ordered In₀.₅Ga₀.₅S, isolated sheet, double layer, interlayer rotation 180°, S at the In top site; DFT (LDA); calculated direct band gap 1.354 eV
ordered GaSe₀.₅S₀.₅, isolated sheet; PBE+D3+SOC; calculated direct band gap 2.215 eV
PtSSe, isolated sheet, parallel-stacked bilayer, Se on top of Pt; DFT (LDA); calculated direct band gap 1.097 eV
GeBrI, isolated sheet, parallel-stacked bilayer, I on top of Ge; hybrid DFT (HSE06); calculated direct band gap 2.986 eV
PbI2, sheet, two layers, parallel, I over a deeper I; DFT (LDA); calculated direct band gap 2.332 eV
bismuth sulphide, isolated sheet, bilayer, parallel stacking, S over S; PBEsol+D3(BJ); calculated direct band gap 0.883 eV
AsSbSe₂Te, isolated sheet, bilayer, parallel stacking, Se over Se; DFT (LDA); calculated direct band gap 0.478 eV
hafnium(IV) selenide, isolated sheet, bilayer, parallel stacking, Se over Se; PBE+D3(BJ); calculated direct band gap 1.433 eV